[PET-OMat-S+D3(BJ) (machine-learned potential)] rhombohedral zinc silicon nitride (space group R-3m): C44 = 34.27 GPa, Poisson's ratio from the Hill-averaged bulk and shear moduli = 0.337, vL (polycrystal) = 8.062 km s⁻¹, polycrystalline transverse sound velocity = 3.994 km s⁻¹, Debye temperature from elastic constants = 652.6 K
[PET-MAD-S 1.6+D3(BJ) (machine-learned potential)] rhombohedral AuGeAs (space group R3m): C44 = 12.25 GPa, Poisson's ratio from the Hill-averaged bulk and shear moduli = 0.306, vL (polycrystal) = 3.546 km s⁻¹, polycrystalline transverse sound velocity = 1.874 km s⁻¹, Debye temperature from elastic constants = 216.3 K
[PET-OMat-S (machine-learned potential)] tetragonal RhCo3Al4 (space group P4/mmm): C44 = 127.9 GPa, Poisson's ratio from the Hill-averaged bulk and shear moduli = 0.266, vL (polycrystal) = 6.814 km s⁻¹, polycrystalline transverse sound velocity = 3.845 km s⁻¹, Debye temperature from elastic constants = 554.7 K
[GFN1-xTB (tight binding)] trigonal B5AlP4As2 (space group P3m1): C44 = 67.11 GPa, Poisson's ratio from the Hill-averaged bulk and shear moduli = 0.227, empirically predicted hardness HV = 12.93 GPa, vL (polycrystal) = 8.280 km s⁻¹, polycrystalline transverse sound velocity = 4.921 km s⁻¹, Debye temperature from elastic constants = 674.9 K
[EAM (force field)] AuAgCu (space group I4mm): C44 = 58.74 GPa, Poisson's ratio from the Hill-averaged bulk and shear moduli = 0.368, vL (polycrystal) = 3.724 km s⁻¹, polycrystalline transverse sound velocity = 1.700 km s⁻¹, Debye temperature from elastic constants = 229.2 K
[PET-OMat-S (machine-learned potential)] tetragonal TiPtZn (space group P4mm): C44 = 84.87 GPa, Poisson's ratio from the Hill-averaged bulk and shear moduli = 0.293, vL (polycrystal) = 4.460 km s⁻¹, polycrystalline transverse sound velocity = 2.412 km s⁻¹, Debye temperature from elastic constants = 323.0 K
[PET-OMAD-S (machine-learned potential)] Sc2Te3 (space group R-3): C44 = 30.39 GPa, Poisson's ratio from the Hill-averaged bulk and shear moduli = 0.212, vL (polycrystal) = 3.672 km s⁻¹, polycrystalline transverse sound velocity = 2.219 km s⁻¹, Debye temperature from elastic constants = 237.9 K
[PET-OMat-S (machine-learned potential)] tetragonal RhCuGa2 (space group I-4m2): C44 = 47.59 GPa, Poisson's ratio from the Hill-averaged bulk and shear moduli = 0.376
[HISS] cubic MgLa2Zn (space group Fm-3m): C44 = 36.82 GPa, Poisson's ratio from the Hill-averaged bulk and shear moduli = 0.257, vL (polycrystal) = 3.706 km s⁻¹, polycrystalline transverse sound velocity = 2.119 km s⁻¹, Debye temperature from elastic constants = 227.6 K
[SevenNet-l3i5 (machine-learned potential)] tetragonal Ni2AgIn (space group P4/mmm): C44 = 59.78 GPa, Poisson's ratio from the Hill-averaged bulk and shear moduli = 0.356, vL (polycrystal) = 4.330 km s⁻¹, polycrystalline transverse sound velocity = 2.050 km s⁻¹, Debye temperature from elastic constants = 278.2 K
[MACE-MPA-0 (machine-learned potential)] hexagonal Zr4C2SSe (space group P-6m2): C44 = 103.0 GPa, Poisson's ratio from the Hill-averaged bulk and shear moduli = 0.246, vL (polycrystal) = 6.747 km s⁻¹, polycrystalline transverse sound velocity = 3.917 km s⁻¹, Debye temperature from elastic constants = 513.0 K
[PBEsol] trigonal Nb3Ru2Mo4 (space group P-3m1): C44 = 106.7 GPa, Poisson's ratio from the Hill-averaged bulk and shear moduli = 0.328, vL (polycrystal) = 6.132 km s⁻¹, polycrystalline transverse sound velocity = 3.100 km s⁻¹, Debye temperature from elastic constants = 414.7 K
[AM05] InBiS2 (space group R-3m): C44 = 36.96 GPa, highest phonon frequency at q = 0 for the cell used in the calculation = 210.6 cm-1, Poisson's ratio from the Hill-averaged bulk and shear moduli = 0.266, vL (polycrystal) = 3.483 km s⁻¹, polycrystalline transverse sound velocity = 1.966 km s⁻¹, Debye temperature from elastic constants = 220.9 K
[PET-OMat-S (machine-learned potential)] tetragonal V3Mn (space group P4/mmm): C44 = 53.50 GPa, Poisson's ratio from the Hill-averaged bulk and shear moduli = 0.358, vL (polycrystal) = 6.447 km s⁻¹, polycrystalline transverse sound velocity = 3.032 km s⁻¹, Debye temperature from elastic constants = 436.5 K
[PET-OMAD-S (machine-learned potential)] trigonal Cd5SnS4Se2 (space group P-3m1): C44 = 34.89 GPa, Poisson's ratio from the Hill-averaged bulk and shear moduli = 0.312, vL (polycrystal) = 4.196 km s⁻¹, polycrystalline transverse sound velocity = 2.195 km s⁻¹, Debye temperature from elastic constants = 264.1 K
[MACE-MPA-0 (machine-learned potential)] tetragonal Mg5Pd (space group P4/mmm): C44 = 33.73 GPa, Poisson's ratio from the Hill-averaged bulk and shear moduli = 0.323, vL (polycrystal) = 4.727 km s⁻¹, polycrystalline transverse sound velocity = 2.417 km s⁻¹, Debye temperature from elastic constants = 294.4 K